Relaxed structures from a DFT study of pyridine adsorbed on bare Re(0001)

They can include metastable forms and reference structures, such as a clean host or a free molecule. Learned potentials proposed many of the starting structures, and made any amorphous part.

A slab (C5H5NRe64), relaxed in r2SCAN+rVV10 with the first 32 atoms held:
75
Lattice="11.0061 0 0 -5.503 9.5315 0 0 0 28" pbc="T T F"
Re 0 1.589 5
Re 2.752 1.589 5
Re 5.503 1.589 5
Re 8.255 1.589 5
Re -1.376 3.971 5
Re 1.376 3.971 5
Re 4.127 3.971 5
Re 6.879 3.971 5
Re -2.752 6.354 5
Re 0 6.354 5
Re 2.752 6.354 5
Re 5.503 6.354 5
Re -4.127 8.737 5
Re -1.376 8.737 5
Re 1.376 8.737 5
Re 4.127 8.737 5
Re 1.376 0.794 7.226
Re 4.127 0.794 7.226
Re 6.879 0.794 7.226
Re 9.63 0.794 7.226
Re 0 3.177 7.226
Re 2.752 3.177 7.226
Re 5.503 3.177 7.226
Re 8.255 3.177 7.226
Re -1.376 5.56 7.226
Re 1.376 5.56 7.226
Re 4.127 5.56 7.226
Re 6.879 5.56 7.226
Re -2.752 7.943 7.226
Re 0 7.943 7.226
Re 2.752 7.943 7.226
Re 5.503 7.943 7.226
Re -0.002 1.6 9.521
Re 2.748 1.59 9.51
Re 5.501 1.59 9.506
Re 8.253 1.601 9.519
Re -1.377 3.972 9.529
Re 1.368 3.97 9.518
Re 4.124 3.972 9.508
Re 6.882 3.974 9.52
Re -2.747 6.351 9.52
Re -0.011 6.35 9.516
Re 2.755 6.359 9.548
Re -4.132 8.737 9.519
Re -1.378 8.739 9.507
Re 1.375 8.736 9.516
Re 4.124 8.742 9.547
Re 5.494 6.359 9.551
Re 1.395 0.805 11.598
Re 4.127 0.795 11.615
Re 6.86 0.807 11.589
Re 9.636 0.839 11.604
Re 0.002 3.18 11.615
Re 2.749 3.157 11.595
Re 5.501 3.161 11.592
Re 8.255 3.179 11.61
Re 1.351 5.54 11.597
Re 6.909 5.545 11.602
Re -1.374 5.558 11.607
Re -2.739 7.954 11.593
Re -0.018 7.953 11.59
Re 4.127 5.523 11.655
Re 2.718 7.968 11.671
Re 5.532 7.966 11.668
C 2.944 6.485 13.709
C 5.308 6.485 13.707
C 4.126 8.626 13.708
N 4.126 5.761 13.755
C 2.879 7.909 13.863
C 5.374 7.909 13.86
H 9.629 0.156 13.986
H 2.056 5.895 13.969
H 6.196 5.895 13.968
H -4.784 8.371 14.346
H 2.029 8.373 14.345

A slab (C5H5NRe64), relaxed in rev-vdW-DF2 with the first 32 atoms held:
75
Lattice="11.06 0 0 -5.53 9.5782 0 0 0 28.1372" pbc="T T F"
Re 0 1.597 5.024
Re 2.765 1.597 5.024
Re 5.53 1.597 5.024
Re 8.295 1.597 5.024
Re -1.383 3.99 5.024
Re 1.383 3.99 5.024
Re 4.147 3.99 5.024
Re 6.913 3.99 5.024
Re -2.766 6.385 5.024
Re 0 6.385 5.024
Re 2.766 6.385 5.024
Re 5.53 6.385 5.024
Re -4.147 8.78 5.024
Re -1.383 8.78 5.024
Re 1.383 8.78 5.024
Re 4.147 8.78 5.024
Re 1.383 0.798 7.261
Re 4.147 0.798 7.261
Re 6.913 0.798 7.261
Re 9.677 0.798 7.261
Re 0 3.193 7.261
Re 2.765 3.193 7.261
Re 5.53 3.193 7.261
Re 8.295 3.193 7.261
Re -1.383 5.587 7.261
Re 1.383 5.587 7.261
Re 4.147 5.587 7.261
Re 6.913 5.587 7.261
Re -2.766 7.982 7.261
Re 0 7.982 7.261
Re 2.765 7.982 7.261
Re 5.53 7.982 7.261
Re 5.529 1.599 9.55
Re -0.001 1.608 9.563
Re 2.761 1.599 9.553
Re 8.295 1.608 9.562
Re -1.384 3.992 9.571
Re 1.375 3.99 9.559
Re 4.145 3.993 9.551
Re 6.916 3.993 9.562
Re -2.759 6.383 9.561
Re -0.009 6.382 9.559
Re 2.769 6.39 9.589
Re 5.521 6.39 9.591
Re -4.151 8.779 9.561
Re -1.384 8.783 9.55
Re 1.384 8.778 9.558
Re 4.146 8.784 9.59
Re 6.892 0.812 11.643
Re 5.531 3.178 11.65
Re -2.75 7.992 11.649
Re -0.019 7.992 11.645
Re 1.403 0.809 11.654
Re 4.147 0.8 11.669
Re 9.683 0.846 11.66
Re 0.003 3.195 11.672
Re 2.761 3.174 11.652
Re 8.296 3.195 11.666
Re -1.379 5.585 11.662
Re 1.356 5.568 11.651
Re 4.148 5.552 11.707
Re 6.947 5.573 11.653
Re 2.73 8.01 11.722
Re 5.559 8.006 11.718
N 4.14 5.828 13.816
C 2.951 6.546 13.789
C 5.323 6.557 13.798
C 4.126 8.695 13.78
C 2.881 7.973 13.933
C 5.381 7.984 13.931
H 2.058 5.945 14.044
H 9.651 0.189 14.05
H 6.219 5.966 14.061
H 2.016 8.443 14.401
H -4.824 8.464 14.406

A slab (C5H5NRe64), relaxed in vdW-DF2 with the first 32 atoms held:
75
Lattice="11.3362 0 0 -5.6681 9.8175 0 0 0 28.84" pbc="T T F"
Re 0 1.637 5.15
Re 2.835 1.637 5.15
Re 5.668 1.637 5.15
Re 8.503 1.637 5.15
Re -1.417 4.09 5.15
Re 1.417 4.09 5.15
Re 4.251 4.09 5.15
Re 7.085 4.09 5.15
Re -2.835 6.545 5.15
Re 0 6.545 5.15
Re 2.835 6.545 5.15
Re 5.668 6.545 5.15
Re -4.251 8.999 5.15
Re -1.417 8.999 5.15
Re 1.417 8.999 5.15
Re 4.251 8.999 5.15
Re 1.417 0.818 7.443
Re 4.251 0.818 7.443
Re 7.085 0.818 7.443
Re 9.919 0.818 7.443
Re 0 3.272 7.443
Re 2.835 3.272 7.443
Re 5.668 3.272 7.443
Re 8.503 3.272 7.443
Re -1.417 5.727 7.443
Re 1.417 5.727 7.443
Re 4.251 5.727 7.443
Re 7.085 5.727 7.443
Re -2.835 8.181 7.443
Re 0 8.181 7.443
Re 2.835 8.181 7.443
Re 5.668 8.181 7.443
Re 0 1.646 9.8
Re 2.829 1.637 9.796
Re 5.667 1.637 9.794
Re 8.5 1.646 9.798
Re -1.419 4.092 9.81
Re 1.41 4.089 9.798
Re 4.249 4.097 9.799
Re 7.087 4.091 9.8
Re -2.829 6.544 9.799
Re -0.009 6.543 9.796
Re 2.841 6.55 9.844
Re 5.655 6.55 9.848
Re -4.26 8.996 9.811
Re -1.419 9.002 9.794
Re 1.423 8.995 9.808
Re 4.249 8.996 9.845
Re 1.434 0.832 11.947
Re 7.071 0.833 11.938
Re 9.925 0.875 11.929
Re 2.827 3.252 11.942
Re 5.673 3.254 11.941
Re 1.38 5.704 11.926
Re 7.131 5.708 11.929
Re -2.815 8.19 11.942
Re -0.021 8.189 11.937
Re 4.251 0.818 11.958
Re 0.002 3.275 11.96
Re 8.504 3.274 11.955
Re -1.413 5.726 11.951
Re 4.252 5.68 12.004
Re 2.803 8.212 12.02
Re 5.696 8.212 12.02
N 4.259 6.007 14.272
C 3.074 6.71 14.349
C 5.431 6.733 14.353
H 2.186 6.103 14.499
H 6.33 6.142 14.507
C 3.007 8.123 14.498
C 5.472 8.145 14.5
C 4.232 8.849 14.512
H 9.891 0.093 14.732
H -4.952 8.635 14.808
H 2.085 8.595 14.803
